First-principles data

amorphous HfO2 with 6.7×10¹⁴ F atoms/cm², reaction Hf* + 4 F* + 4 H2(g) → Hf vacancy + HfH4(g) + 4 HF(g) at a top Hf atom (originally bonded to 5 F and 1 O), in-plane supercell area: 1.19 nm2; RPBE//r2SCAN+rVV10 (remark: r2SCAN+rVV10 missed its lab check on which materials etch; one patch of a glass that a learned potential made; the surface is metastable, as it has a lower form); net reaction energy per atom removed: 10.45 eV
Y2Ir3Si5 in Ibam, r2SCAN-relaxed structure, c < a < b; r2SCAN + spin-orbit coupling + Boltzmann transport with a constant mean free path (remark: the same calculation in r2SCAN missed its lab check); ordinary R_H at 295 K (H ∥ a, low-field limit, negative if electron-like): 7.18 ×10⁻¹⁰ m³/C; low-field ordinary Hall constant at 295 K for a field applied along the b direction (positive if hole-like): -3.02 ×10⁻¹⁰ m³/C; 295 K low-field ordinary Hall coefficient (B along c, electrons negative, holes positive): 1.64 ×10⁻¹⁰ m³/C; direction-averaged ordinary low-field Hall coefficient R_H at 295 K (negative for electrons): 1.93 ×10⁻¹⁰ m³/C